First-principles data

We ran r²SCAN on Ti7Cr6 (space group R-3m) and found that its DOS within ~0.4 eV of E$_{F}$ is 1.163 states/eV per atom.

When the molybdenum tungsten germanide MoW$_{2}$Ge (space group Ama2) is calculated with r²SCAN, the DOS within ~0.2 eV of E$_{F}$ is 0.455 states/eV per atom.

We ran HSE06 on Cd$_{3}$Sn$_{3}$Se$_{5}$Te (space group C2/m) (cell parameters taken from Pb$_{3}$Sn$_{3}$Se$_{5}$Te) and found that its calculated E$_{gap}$ is 0.00 eV.

When the scandium indium nitride Sc$_{5}$In$_{2}$N$_{7}$ (space group C2/m) (C2/m atomic arrangement with 38% mixed pairs) is calculated with vdW-DF-cx, the hole conductivity effective mass (directional harmonic mean) is 0.843 mₑ.

When Zr6FeHg5 (space group Immm) is calculated with PET-OMat-S (machine-learned potential), the lowest zone-centre optic mode frequency (negative when imaginary) is -47.28 cm⁻¹.

When Ge2PN3 (space group P21) is calculated with LDA (remark: doubtful: it includes the strain energy of another functional's geometry), the formation enthalpy is -0.05 eV per atom.

We ran CHGNet 0.3.0+D3(BJ) (machine-learned potential) on C4Cl3CoO4Si (space group R3) (+0.75% uniaxial strain along [11-20]) and found that its E$_{strained}$ − E$_{unstrained}$ is -0.063 meV atom⁻¹ and its uniaxial stress (tension positive) is 0.026 GPa.

When the zinc aluminum tin oxide ZnAl$_{2}$SnO$_{6}$ (space group R3) (R3 atomic arrangement with 77% mixed pairs) is calculated with rigid-ion Morse (force field), the incompressibility is 213 GPa.

We ran DSH on CsYbF3 (space group Pm-3m) and found that its absorption edge at α = 10 μm⁻¹ is 13.22 eV, its 589 nm reflectivity is 3.356 %, its optical constant n at 589 nm is 1.448, its absorption index k at 589 nm is 0.000, its optical constant n at 193 nm is 1.492 and its absorption index k at 193 nm is 0.000.

We ran PBEsol on Au$_{2}$AgSn intermetallic (space group R3m) (remark: doubtful) and found that its average electron speed at the Fermi level is 10.16 10⁵ m/s.

We ran r²SCAN on the zinc indium tin antimonide ZnIn$_{2}$SnSb$_{4}$ (space group Amm2) and found that its V/N is 33.4 A^3/atom.

When In$_{2}$Al$_{2}$PAs$_{3}$ (space group Cmm2) is calculated with MACE-MPA-0 (machine-learned potential), the V/N is 25.5 A^3/atom.

We ran M11 on the copper cadmium gallium selenide CuCd$_{2}$GaSe$_{4}$ (space group Pmn2$_{1}$) and found that its calculated E$_{gap}$ is 5.94 eV.

We ran r2SCAN+rVV10 on MnI3 (space group P63/mcm) (spins parallel) and found that its largest atomic spin magnetic moment is 4.060 μ_B.

We ran r²SCAN on SrCaMgPAs (space group Cmc2$_{1}$) (biaxial ε$_{∥}$ = +1.2%, (100) plane) and found that its electron band mass is 0.37 mₑ.

When the cobalt nitride Co$_{2}$N (space group Pbcn) is calculated with HSE03, the calculated E$_{gap}$ is 0.00 eV.

We ran r²SCAN on the cobalt iridium silicide Co$_{3}$Ir$_{2}$Si$_{5}$ (space group C2/m) (-0.8% strain applied along the [100] axis) and found that its lattice parameter a is 12.94 Å, its cell parameter along the b axis is 3.626 Å, its cell parameter along the c axis is 5.339 Å, its ρ is 9.797 g cm⁻³, its mean nearest-neighbor separation is 2.316 Å and its shortest bond length from Ir to its first coordination sphere is 2.369 Å.

We ran OFR2 on Hf3ZrC2 (space group R-3m) (remark: doubtful: it includes the strain energy of another functional's geometry) and found that its formation enthalpy is -0.77 eV per atom.

When C$_{4}$H$_{5}$N$_{3}$O$_{5}$ (space group P$\bar{1}$) is calculated with r2SCAN0, the calculated E$_{g}$^dir is 4.575 eV.

When PrMo$_{2}$Si$_{2}$C (space group P4/mmm) (biaxial ε$_{∥}$ = -0.75%, (001) plane) is calculated with MACE-MPA-0 (machine-learned potential), the E$_{strained}$ − E$_{unstrained}$ is 2.413 meV atom⁻¹ and the ⟨σ$_{∥}$⟩ (tension positive) is -3.209 GPa.

When FeTlAl intermetallic (space group I4mm) (cell parameters taken from FeGeAl) is calculated with LDA, the calculated E$_{gap}$ is 0.00 eV.

We ran LDA on the magnesium copper oxide MgCu$_{2}$O$_{3}$ (space group Pmmn) and found that its DOS within ~0.4 eV of E$_{F}$ is 0.361 states/eV per atom.

When RuNiCu intermetallic (space group Imm2) is calculated with PBEsol, the DOS within ~0.2 eV of E$_{F}$ is 1.507 states/eV per atom and the average electron speed at the Fermi level is 2.055 10⁵ m/s.

We ran PBEsol on Ga$_{4}$AlP$_{2}$As$_{3}$ (space group Imm2) (biaxial ε$_{∥}$ = +2.4%, (010) plane) and found that its calculated E$_{g}$^dir is 0.657 eV.

When MgPb3Sn2Se6 (space group P3m1) (-1% uniaxial strain along [11-20]) is calculated with PBEsol, the E$_{strained}$ − E$_{unstrained}$ is 0.501 meV atom⁻¹ and the uniaxial stress (tension positive) is -0.596 GPa.

When CdMnSe2 (space group Cm) (+0.8% biaxial strain in the (001) plane) is calculated with PBE0, the calculated E$_{gap}$ is 2.75 eV.

We ran HSE06 on the lithium manganese tin selenide Li$_{2}$MnSnSe$_{4}$ (space group I$\bar{4}$) (biaxial ε$_{∥}$ = -1.5%, (110) plane) and found that its calculated E$_{gap}$ is 2.56 eV. Measurements on unstrained Li2MnSnSe4 (orthorhombic) find a band gap of 2.03 eV.

We ran PET-OMat-S (machine-learned potential) on the hafnium titanium molybdenum nitride Hf$_{2}$TiMoN$_{2}$ (space group Amm2) and found that its formation enthalpy is -1.10 eV per atom.

We ran PBEsol on La2Sn2O7 (space group Fd-3m) (-3% uniaxial strain along [001], other dimensions held) and found that its hole conductivity effective mass (directional harmonic mean) is 0.979 mₑ, its E$_{strained}$ − E$_{unstrained}$ is 10.87 meV atom⁻¹ and its uniaxial stress (tension positive) is -8.468 GPa.

When HfRh$_{5}$ intermetallic (space group Cmmm) is calculated with r2SCAN-L (remark: doubtful: it includes the strain energy of another functional's geometry), the formation enthalpy is -0.46 eV per atom.

We ran MACE-MPA-0 (machine-learned potential) on Lu$_{4}$CO$_{3}$ (space group Cmmm) (biaxial ε$_{∥}$ = -1.5%, (001) plane) and found that its E$_{strained}$ − E$_{unstrained}$ is 5.601 meV atom⁻¹ and its ⟨σ$_{∥}$⟩ (tension positive) is -4.731 GPa.

When Sc2TaFe2 (space group Cmmm) is calculated with HSE06, the DOS within ~0.2 eV of E$_{F}$ is 0.369 states/eV per atom.